First-principles data

## MnO12Pu3Tl4 in #229
r²SCAN results
effective valence band density of states (300 K): 3.7e+19 cm⁻³
separation of the two highest valence bands in the VBM spin channel: 0.20 eV
separation of the valence-band edges of the two spin channels: 0.50 eV

## NaPu(SO4)2 in I-4
r²SCAN results
effective valence band density of states (300 K): 1.2e+21 cm⁻³
separation of the two highest valence bands in the VBM spin channel: 0.18 eV
separation of the valence-band edges of the two spin channels: 2.37 eV

## CoLi8O6 in #185
r2SCAN+U results
effective valence band density of states (300 K): 5e+20 cm⁻³
separation of the two highest valence bands in the VBM spin channel: 0.00 eV
separation of the valence-band edges of the two spin channels: 0.01 eV

## Fe5O12Si3 in #9
r2SCAN+U results
effective valence band density of states (300 K): 1.4e+21 cm⁻³
separation of the two highest valence bands in the VBM spin channel: 0.01 eV
separation of the valence-band edges of the two spin channels: 0.05 eV

## F6Na2W in #136
r2SCAN+U results
effective valence band density of states (300 K): 4.5e+20 cm⁻³
separation of the two highest valence bands in the VBM spin channel: 0.00 eV

## CoCrO12V4 in #1
r2SCAN+U results
effective valence band density of states (300 K): 1.3e+20 cm⁻³
separation of the two highest valence bands in the VBM spin channel: 1.31 eV
separation of the valence-band edges of the two spin channels: 2.07 eV

## Br6NbTl2 in #14
r2SCAN+rVV10 results
effective valence band density of states (300 K): 1.1e+20 cm⁻³
separation of the two highest valence bands in the VBM spin channel: 0.00 eV
separation of the valence-band edges of the two spin channels: 1.56 eV

## Cl6H2Ru in #15
r2SCAN+rVV10 results
effective valence band density of states (300 K): 2.8e+20 cm⁻³
separation of the two highest valence bands in the VBM spin channel: 0.01 eV
separation of the valence-band edges of the two spin channels: 0.39 eV

## CoLiNa3O6Te in #5
r2SCAN+U results
effective valence band density of states (300 K): 8.9e+20 cm⁻³
separation of the two highest valence bands in the VBM spin channel: 0.03 eV
separation of the valence-band edges of the two spin channels: 0.09 eV

## Cl6KMnRh in #149
r2SCAN+U+rVV10 results
effective valence band density of states (300 K): 6.5e+20 cm⁻³
separation of the two highest valence bands in the VBM spin channel: 0.01 eV
separation of the valence-band edges of the two spin channels: 0.18 eV

## Ag3F6Ni in #14
r2SCAN+U results
effective valence band density of states (300 K): 2.8e+21 cm⁻³
separation of the two highest valence bands in the VBM spin channel: 0.00 eV
separation of the valence-band edges of the two spin channels: 0.01 eV

## Ca11Fe2N10 in #8
r²SCAN results
effective valence band density of states (300 K): 7.6e+19 cm⁻³
separation of the two highest valence bands in the VBM spin channel: 0.38 eV
separation of the valence-band edges of the two spin channels: 0.08 eV

## IrMgNi2O6 in #146
r2SCAN+U results
effective valence band density of states (300 K): 3e+20 cm⁻³
separation of the two highest valence bands in the VBM spin channel: 0.00 eV
separation of the valence-band edges of the two spin channels: 0.22 eV

## CrO8S2 in #1
r2SCAN+U results
effective valence band density of states (300 K): 3.1e+20 cm⁻³
separation of the two highest valence bands in the VBM spin channel: 0.01 eV
separation of the valence-band edges of the two spin channels: 0.39 eV

## Ba3Fe2O9Ti in #164
r2SCAN+U results
effective valence band density of states (300 K): 6.8e+19 cm⁻³
separation of the two highest valence bands in the VBM spin channel: 0.03 eV
separation of the valence-band edges of the two spin channels: 0.23 eV

## Fe2MnO12P3 in #15
r2SCAN+U results
effective valence band density of states (300 K): 1e+20 cm⁻³
separation of the two highest valence bands in the VBM spin channel: 0.09 eV
separation of the valence-band edges of the two spin channels: 0.17 eV

## Fe-langasite Fe3O14SbSi2Sr3
r2SCAN+U results
effective valence band density of states (300 K): 9.8e+19 cm⁻³
separation of the two highest valence bands in the VBM spin channel: 0.15 eV
separation of the valence-band edges of the two spin channels: 0.19 eV

## Ca3ThPu2N6 in C2/m
r²SCAN results
effective valence band density of states (300 K): 6.2e+19 cm⁻³
separation of the two highest valence bands in the VBM spin channel: 0.21 eV
separation of the valence-band edges of the two spin channels: 1.00 eV

## Cr2K4O7 in #5
r2SCAN+U results
effective valence band density of states (300 K): 2.1e+20 cm⁻³
separation of the two highest valence bands in the VBM spin channel: 0.04 eV
separation of the valence-band edges of the two spin channels: 2.23 eV

## Co(SO4)2 in P1
r2SCAN+U results
effective valence band density of states (300 K): 7.1e+20 cm⁻³
separation of the two highest valence bands in the VBM spin channel: 0.06 eV
separation of the valence-band edges of the two spin channels: 0.11 eV

## CrF9Ti2 in #5
r2SCAN+U results
effective valence band density of states (300 K): 1.2e+21 cm⁻³
separation of the two highest valence bands in the VBM spin channel: 0.02 eV
separation of the valence-band edges of the two spin channels: 2.30 eV

## F5Fe3O in #6
r2SCAN+U results
effective valence band density of states (300 K): 1.1e+21 cm⁻³
separation of the two highest valence bands in the VBM spin channel: 0.25 eV
separation of the valence-band edges of the two spin channels: 0.01 eV

## Al3BCa4CrO14Si in #1
r2SCAN+U results
effective valence band density of states (300 K): 5.8e+20 cm⁻³
separation of the two highest valence bands in the VBM spin channel: 0.10 eV
separation of the valence-band edges of the two spin channels: 0.90 eV

## Cu2Fe3V(PO4)6 in P1
r2SCAN+U results
effective valence band density of states (300 K): 3.2e+20 cm⁻³
separation of the two highest valence bands in the VBM spin channel: 0.47 eV
separation of the valence-band edges of the two spin channels: 0.36 eV